Simulation summary

| crystal | symmetry | case | method | substitutional energy [eV] |
|---|---|---|---|---|
| Sr2Cu3Ga4Ge | P-4m2 | In substituting for Ge, 1 in 4 | r2SCAN | 0.0 |